Simulation summary

[HSE06 on r2SCAN geometries] amorphous Ga-Zn oxide (Ga:Zn = 2:1), O atom (bonded to 3 Ga and 1 Zn; to 2 Ga and 1 Zn without the defect; 2.39 Å from the defect) at an O vacancy holding two H (charge 0; as two H on metals; the missing O was bonded to 2 Ga and 2 Zn; nearest metals Zn at 1.7 Å, Ga at 2.0 Å, Ga at 2.2 Å, Zn at 2.4 Å and Zn at 3.5 Å) (remark: such values missed their lab check; a learned potential made the glass): nuclear quadrupole coupling constant C_Q of ¹⁷O = 3.34 MHz
[r2SCAN+rVV10] saturated AlN(10-10) with one Al–NH2 bond per topmost Al and one N–H bond per topmost N, band of the N-H stretch of weakly hydrogen-bonded NH bonded to Al and Hf (one mode per cell) at the reacting site after the step N-H* + Hf(NEtMe)4 → N-Hf(NEtMe)3* + HNEtMe, 0.9 nm² cell (remark: noisy force constants; the product may have lower forms): Cartesian spring constant between the bonded atoms along the internuclear axis = 38.1 eV/Å²